With RPBE//rev-vdW-DF2, we obtain for H2O adsorbed on Si-terminated IrSi(011) (axes b < a < c) (remark: the same calculation in rev-vdW-DF2 missed its lab check) an adsorption energy (negative if bound) of -0.33 eV.
Calculations on cyclo-[CH2CH2CH2CH2CH2] on Al-terminated Al3Ti(110) with optB88-vdW//rev-vdW-DF2 (remark: the same calculation in rev-vdW-DF2 missed its lab check) yield an adsorption energy (negative if bound) of -0.46 eV and a formation energy (against CH4(g) and H2(g)) of 3.01 eV.
With r2SCAN+rVV10//rev-vdW-DF2, we obtain for NH3 adsorbed on Si-terminated Mo5Si3(110) (remark: the same calculation in rev-vdW-DF2 missed its lab check) an adsorption energy (negative if bound) of -1.01 eV.
Calculations on SiMe3Cl adsorbed on Ge(100)-(2×1), with one OH and one H on each dimer, and every OH on the same side of the row (coverage 0.78 per nm², intact) with ωB97M-V//r2SCAN+rVV10 (remark: not checked against measurements; at best metastable, as a reacted form is lower in r2SCAN+rVV10) yield an adsorption energy (negative if bound) of -0.55 eV.
With RPBE//rev-vdW-DF2, we obtain for the Al(N(CH3)2)2Cl surface species on the (Al,Ir)-terminated IrAl(110) facet (remark: the same calculation in rev-vdW-DF2 missed its lab check) an adsorption energy (negative if bound) of -1.32 eV and a formation energy (against Al(s), CH4(g), NH3(g), HCl(g) and H2(g)) of 1.87 eV.
With r2SCAN+rVV10, we obtain for SiMe3(OMe) adsorbed on bare Ir(111) (intact molecule, surface coverage 0.98 nm^-2) (remark: this method missed its lab check) an adsorption energy (negative if bound) of -0.89 eV.
Calculations on HF precursor or reactant on a dried a-SiO2 film surface with strained, exposed Si and 1.4 free OH/nm² (intact molecule, surface coverage 0.69 nm^-2) with r2SCAN+rVV10 (remark: this method missed its lab check; one small patch, and a learned potential made the glass; the surface is metastable, as it has a lower form) yield an adsorption energy (negative if bound) of -0.76 eV.
With RPBE-D3//r2SCAN+rVV10, we obtain for SiMe3(NMe2) adsorbed on amorphous Al2O3 with 7.2 OH per nm² (intact molecule, surface coverage 0.90 nm^-2) (remark: not checked against measurements; one small patch, and a learned potential made the glass; the surface is metastable, as it has a lower form) an adsorption energy (negative if bound) of -1.13 eV.
With rev-vdW-DF2, we obtain for surface-bound H2O on silicon-terminated Mo3Si(110) (remark: this method missed its lab check) an adsorption energy (negative if bound) of -0.60 eV.
With vdW-DF2, we obtain for Sn(NMe2)4 adsorbed on Mo(110), with half a layer of O in threefold hollows (2×1) (intact molecule, surface coverage 0.89 nm^-2) (remark: not checked against measurements) an adsorption energy (negative if bound) of -1.80 eV.
With r2SCAN+rVV10//rev-vdW-DF2, we obtain for cyclo[CH2CH2CH2CHCH] adsorbed on the Ni-terminated (100) surface of δ-Ni2Si (lattice axes b < a < c) (remark: the same calculation in rev-vdW-DF2 missed its lab check) an adsorption energy (negative if bound) of -1.78 eV and a formation energy (against CH4(g) and H2(g)) of 3.65 eV.
Calculations on Ta(NMe2)5 adsorbed on bare C54-TiSi2(001) (intact molecule, surface coverage 0.64 nm^-2) with rev-vdW-DF2 (remark: not checked against measurements; the thin slab distorts; the surface is metastable, as it has a lower form; at best metastable, as a reacted form is lower in r2SCAN+rVV10) yield an adsorption energy (negative if bound) of -1.46 eV.